Simulation summary

HSE06-D3(BJ)//r2SCAN+rVV10 with a ωB97M-V cluster correction run on α-cristobalite SiO2(101) with 4.9 NH2 per 100 Å², etch step (*O)2SiF2 + HF(g) + HF(g) → (*O)SiF3 + *OH + HF(g) (HF breaking the Si-O back bond, with a second HF as the proton's relay; once the site has reacted with 1 HF), simulation cell of 1.63 nm² (remark: r2SCAN+rVV10 missed its lab check on barriers; a higher saddle may lie on the way; the surface is metastable, as it has a lower form) finished: activation barrier (from the adsorbed state) = 1.49 eV, transition-state energy (relative to the separated reactants) = 0.21 eV, reverse barrier (from the adsorbed products) = 0.84 eV
r2SCAN with a full core hole run on amorphous In-Ga-Zn oxide (In:Ga:Zn = 1:3:6), O atom (neighbours Zn at 1.95 Å (which has 4 O), Zn at 1.99 Å (4 O), Zn at 2.01 Å (4 O), Zn at 2.11 Å (4 O)), defect-free, quenched sample 6, 1 eV broadening, energy scale calibrated to ZnO's measured peak (remark: such values missed their lab check; a learned potential made the glass) finished: onset of the O K-edge absorption (where the cross-section reaches 0.25 Mb) = 532.08 eV, centroid of the O K-edge absorption (over 528 to 548 eV) = 538.48 eV, peak energy of the O K-edge absorption (1st of 5 peaks) = 534.4 eV, peak energy of the O K-edge absorption (2nd of 5 peaks) = 536.8 eV, peak energy of the O K-edge absorption (3rd of 5 peaks) = 540.4 eV, peak energy of the O K-edge absorption (4th of 5 peaks) = 542.5 eV